Formula	Symmetry	System	Theory	Shortest N–Al separation, defect charge +1 [Å]	Shortest N–Al separation, defect charge 0 [Å]	Shortest N–Al separation, defect charge -1 [Å]	Shortest N–Al separation, defect charge -3 [Å]
ordered AlSb₀.₇₅As₀.₂₅	#215	N at an interstitial site (Nᵢ), an ordered alloy	DD-RSH-CAM	1.84	1.82	1.79	1.90